Computed values

Q: What does r²SCAN+rVV10 give for a surface Zr atom (bonded to 6 O, and to N of the adsorbate; 1.2 Å below the adsorbate-free surface's top heavy atom) beside the adsorbed product of the step O-Zr(C5H5)(NMe2)2* + O3 → O-Zr(C5H5)(NMe2)(NMeCH2-OOOH)* (earlier: ZrCp(NMe2)3 binds at O-H and loses NMe2 as HNMe2) on hydroxylated m-ZrO<sub>2</sub>(-111) slab with 4.5 bridge-bonded OH per nm² of surface (adsorbate coverage of 0.75 per nm²) (remark: the product may have lower forms)?
A: The shortest Zr–O bond length is 2.08 Å, the longest Zr-O bond distance is 2.23 Å and the d(Zr–N_ads) is 2.47 Å.

Task: estimate the rev-vdW-DF2//r²SCAN+rVV10 result for the reaction O-H* + O-GeF3* → (O)2GeF2* + HF (later ligand exchange; following O-H* + GeF4 → O-GeF3* + HF; the grafted Ge is bonded to one O and one OH of the surface) on OH-terminated amorphous SiO<sub>2</sub> (4.1 OH/nm²) (cell cross-section 1.45 nm² parallel to the surface) (remark: r2SCAN+rVV10 missed its lab check on barriers; one patch of a glass that a learned potential made).
Answer: barrier height 0.87 eV and reverse reaction barrier relative to the adsorbed product state 0.45 eV

Q: What does r²SCAN give for an O atom (bonded to 3 Ga; 2.66 Å from the defect) at an O vacancy holding one H (charge +1; as H on metal; the missing O was bonded to 3 Ga; nearest metals Ga at 1.8 Å, Ga at 2.2 Å, Ga at 2.3 Å, Ga at 3.1 Å and Ga at 3.6 Å) in amorphous Ga<sub>2</sub>O<sub>3</sub> (a-Ga<sub>2</sub>O<sub>3</sub>) (remark: not checked against measurements; a learned potential made the glass; without the cell's charged background, about 0.2 eV higher per unit of positive charge; with the core hole its sign may differ)?
A: The initial-state chemical shift of the O 1s binding energy from its mean in the defect-free film is 0.25 eV and the O 1s binding energy shift without final-state effects, relative to the same atom in the absence of the defect is 0.08 eV.

Q: What does LAK on r²SCAN geometries give for a Zn atom (bonded to 4 O; 2.89 Å from the defect) at an O vacancy (charge 0; the missing O was bonded to 1 In and 2 Ga; nearest metals Ga at 1.5 Å, Ga at 1.6 Å, In at 2.3 Å, Zn at 2.9 Å and Zn at 2.9 Å) in non-crystalline In–Ga–Zn oxide with [In]:[Ga]:[Zn] = 1:2:1 (remark: such values missed their lab check; a learned potential made the glass)?
A: The C_Q(⁶⁷Zn) is 17.2 MHz.